DFT results

Within vdW-DF2, CaZn2Al2 (I4/mmm, #139) is found to have an electronic DOS in a window of about ±0.4 eV centered on the Fermi energy of 0.356 states/eV per atom.

Within r2SCAN+SOC, an Ir atom occupying a Mo lattice site (Ir(Mo)) in MoN (molybdenum mononitride) (P3m1, #156) (1 in 18) is found to have an electronic DOS in a window of about ±0.4 eV centered on the Fermi energy of 0.491 states/eV per atom.

Zr3Mo3N4 (R32, #155) was studied in hybrid DFT (HSE06), where its electronic DOS in a window of about ±0.4 eV centered on the Fermi energy equals 0.380 states/eV per atom.

A Lu atom occupying an Er lattice site (Lu(Er)) in ErCuSi (P6_3/mmc, #194) (1 in 8) was studied in DFT (r2SCAN) (remark: doubtful), where its electronic DOS in a window of about ±0.4 eV centered on the Fermi energy equals 1.235 states/eV per atom.

Within r2SCAN+SOC, a neutral Ca monovacancy (V(Ca)) in CaLaRh4In2 (P-6m2, #187) (32-atom cell) is found to have an electronic DOS in a window of about ±0.4 eV centered on the Fermi energy of 0.725 states/eV per atom.

Within hybrid DFT (HSE06), an In atom occupying an Al lattice site (In(Al)) in Mo3Co3Al2 (R32, #155) (1 in 8) is found to have an electronic DOS in a window of about ±0.4 eV centered on the Fermi energy of 0.576 states/eV per atom.

A neutral Cu-on-Ta antisite defect (Cu(Ta)) in TaCuGaAl (Pmmm, #47) (32-atom cell) was studied in DFT (r2SCAN), where its electronic DOS in a window of about ±0.4 eV centered on the Fermi energy equals 0.266 states/eV per atom.

Within DFT (LDA), a Sb atom occupying a Mo lattice site (Sb(Mo)) (site 2 of 2) in TiMo2TaSe8 (Pmm2, #25) (1 in 8) is found to have an electronic DOS in a window of about ±0.4 eV centered on the Fermi energy of 0.537 states/eV per atom.